Simulation summary

Crystal; System; Method; Remark; Harmonic wavenumber [cm-1]; Anharmonic wavenumber (Morse estimate) [cm-1]; Harmonic wavenumber with D in place of H [cm-1]
Q³ α-cristobalite SiO2(101) surface (4.9 SiOH nm⁻²); band of the C-H stretch of CH3 bonded to N (one mode per cell) at the reacting site after the step O-H* + HfCp(NMe2)3 → O-Hf(NMe2)3* + CpH, A_cell = 1.6 nm²; r2SCAN+rVV10; "such values missed their lab check in r2SCAN+rVV10; the product may have lower forms"; 3143; 3021; 2320